[hybrid DFT (HSE06)] SnGe2Sb6S3Te9 (space group Cm) (remark: doubtful: it includes the strain energy of another functional's geometry): energy of mixing from GeSb2STe3 and SnSb2STe3 in the R3m structure = -0.845 meV/atom
[PET-OMat-S (machine-learned potential)] Sn2GeSb6S3Te9 (space group Cm) (remark: doubtful: it includes the strain energy of another functional's geometry): energy of mixing from GeSb2STe3 and SnSb2STe3 in the R3m structure = -0.533 meV/atom